Calculated properties

Q: What does PBEsol give for a (10-10) slab of Mg5Bi intermetallic (thickness ≈ 8 Å, indexed as {11-20} in the underlying hexagonal cell, In substituted for the outermost Mg)?
A: The calculated energy band gap is 0.00 eV.

Q: What does LDA give for the (10-10) face of trigonal Ni3Au2CuSn6 intermetallic (P-3m1) (thickness t = 10.6 Å) (remark: doubtful: it includes the strain energy of another functional's geometry)?
A: The surface energy is 1.31 J m-2.

Q: What does HSE06 give for a neutral Se vacancy (next to 1 V and 2 W) in a sheet of WMoVSe6 (27-atom cell, from the pure elements)?
A: The defect formation enthalpy ΔH_f is 2.91 eV.

Task: estimate the r2SCAN result for a neutral native S interstitial (S_{i}) in monoclinic Cd5S3Se2 (C2) (30 atoms per supercell, pure elements as reference).
Answer: defect formation enthalpy ΔH_f 1.51 eV

Q: What does HSE06 give for a neutral S antisite on the Se site (SSe) in orthorhombic CdHgSSe (Pmn21) (32 atoms per supercell, pure elements as reference)?
A: The defect formation enthalpy ΔH_f is 0.00 eV.

Task: estimate the PBEsol result for Ba3MgAg2 (P4/mmm) (remark: without LO-TO splitting).
Answer: highest optical phonon frequency at Γ 147 cm⁻¹

Task: estimate the PBEsol result for a neutral Ag vacancy (13-fold site) in Pd2Ag7 (P-62m) (27-atom cell) (remark: doubtful).
Answer: DOS within ~0.4 eV of E_F 0.317 states/eV per atom

When undoped ZnS (4H, P63mc) is measured, the band gap is 3.85 eV.
Task: estimate the HSE06 result for a C substitutional on S (CS) (site 1 of 2) in 4H-zinc monosulfide (P63mc) (on 1 of 16 sublattice sites).
Answer: calculated largest energy gap near the Fermi level 2.184 eV, calculated E_gap (HOMO-LUMO) 0.000 eV and largest on-site spin moment 0.640 μ_B

Task: estimate the PET-OMAD-S (machine-learned potential) result for a Te substitutional on Cl (TeCl) in tetragonal SCOC (I4/mmm) (on 1 of 10 sublattice sites).
Answer: energy of substitution 3.47 eV

Q: What does HSE06 give for monoclinic LiBaGaP2 (lithium barium gallium phosphide) (C2/m)?
A: The length of lattice vector a is 12.93 angstrom, the b lattice parameter is 4.069 angstrom, the lattice parameter c is 9.931 angstrom, the density is 4.147 g/cc, the average nearest-neighbor distance is 2.565 angstrom and the cell angle beta (conventional cell) is 122.2 °.

Task: estimate the r²SCAN+SOC result for Sc2Cu2Sn (P4/mbm).
Answer: volume per atom 17.8 A^3/atom

Q: What does PBEsol+D3(BJ) give for orthorhombic K3H2F (Immm)?
A: The electron effective mass is 0.67 m0.

Q: What does PBEsol give for Ru substituting for Sn in LiNbO3-type ZnSnO3 (R3c) (1 in 8) (remark: doubtful: two programs disagree under PBEsol)?
A: The largest on-site spin moment is 1.236 μ_B.

Task: estimate the PET-OMat-S (machine-learned potential) result for a Bi substitutional on Pt (BiPt) in a sheet of HfSnPtS6 (hafnium tin platinum sulfide) (on 1 of 4 sublattice sites).
Answer: energy of substitution 0.95 eV

Task: estimate the PBEsol result for the (110) face of tetragonal MoRh2Al intermetallic (P4/mmm) (thickness t = 4.0 Å).
Answer: DOS within ~0.2 eV of E_F 1.077 states/eV per atom

Q: What does MACE-MPA-0 (machine-learned potential) give for monoclinic YScSe2 (yttrium scandium selenide) (Cm)?
A: The Voigt–Reuss–Hill shear modulus is 46.79 GPa, the Hill-averaged Young's modulus is 117.7 GPa, the second-order elastic constant C11 is 125.0 GPa, the second-order elastic constant C12 is 43.46 GPa, the second-order elastic constant C13 is 63.16 GPa and the second-order elastic constant C33 is 147.3 GPa.

Task: estimate the r2SCAN result for the (10-11) face of hexagonal Ti4In3 intermetallic (P63/m) (thickness t = 7.8 Å).
Answer: surface energy 1.57 J m-2

Q: What does r²SCAN+SOC give for a Hf substitutional on Ta (Hf_{Ta}) (site 2 of 2) in triclinic Ta3Ti2VC6 (tantalum titanium vanadium carbide) (P-1) (on 1 of 6 sublattice sites) (remark: doubtful: it includes the strain energy of another functional's geometry)?
A: The energy of substitution is -0.49 eV.

Task: estimate the r²SCAN+D4 result for monoclinic InGa2As2Sb(010) (Cm) (thickness t = 6.3 Å).
Answer: electron affinity χ 4.57 eV

Q: What does HSE06 give for the (0001) face of hexagonal TaRu3 intermetallic (P63/mmc) (thickness t = 4.3 Å)?
A: The DOS within ~0.2 eV of E_F is 0.782 states/eV per atom.

Q: What does HSE06 give for triclinic H2InAsO5 (P-1)?
A: The calculated largest energy gap near the Fermi level is 4.422 eV and the calculated E_gap (HOMO-LUMO) is 4.422 eV.

Task: estimate the HSE06 result for orthorhombic Cu2AlTeSe2(100) (Cmc21) (thickness t = 11.8 Å).
Answer: calculated energy band gap 0.00 eV

Task: estimate the vdW-DF2 result for a neutral In-on-I antisite (site 1 of 3) in TlIn4I5 (R-3m) (30-atom cell, from the pure elements) (remark: doubtful: it includes the strain energy of another functional's geometry).
Answer: defect formation enthalpy ΔH_f 3.33 eV

Task: estimate the mBEEF result for an Ag substitutional on Ni (AgNi) (4-fold site) in orthorhombic Ca2Ni3GaSi4 (calcium nickel gallium silicide) (C222) (on 1 of 9 sublattice sites).
Answer: DOS within ~0.4 eV of E_F 0.347 states/eV per atom

Task: estimate the EAM (force field) result for the (10-10) face of hexagonal Au5Cu intermetallic (P-62m) (thickness t = 17.0 Å).
Answer: surface energy 1.24 J m-2

Q: What does r2SCAN give for the (010) face of orthorhombic LaRh2Zn5 intermetallic (Immm) (thickness t = 7.5 Å)?
A: The DOS within ~0.2 eV of E_F is 0.462 states/eV per atom.

Q: What does r²SCAN+rVV10 give for a Fe substitutional on Ir (FeIr) (next to 7 Ir and 5 Ti) in monoclinic TiIr2 intermetallic (C2/m) (on 1 of 24 sublattice sites)?
A: The DOS within ~0.4 eV of E_F is 0.575 states/eV per atom, the near-E_F spin polarization is -1.97 %, the total spin moment m_s of the cell is 1.979 μ_B and the largest on-site spin moment is 2.704 μ_B.

Task: estimate the HSE06 result for Sc3Se (Cmcm).
Answer: formation energy per atom -0.90 eV/atom

Task: estimate the r2SCAN result for tetragonal BaZn2AlGe (barium zinc aluminum germanide) (I4mm).
Answer: length of lattice vector a 4.498 angstrom and lattice parameter c 10.87 angstrom

Task: estimate the rev-vdW-DF2 result for Se substituting for N in AgH4WNS4 (I-4) (1 in 4).
Answer: total spin moment m_s of the cell 0.998 μ_B and largest on-site spin moment 0.257 μ_B

Task: estimate the PBEsol+SOC result for a two-dimensional structure of monoclinic MoTlOI4 (C2) (1 ML) (remark: not the ground state).
Answer: net magnetic moment μ 0.14 Bohr magnetons per atom

Q: What does r²SCAN-L give for a neutral Zr antisite on the Al site (ZrAl) in hexagonal Zr5AlSb3 (zirconium aluminum antimonide) (P63/mcm) (supercell of 36 atoms)?
A: The DOS within ~0.4 eV of E_F is 0.558 states/eV per atom.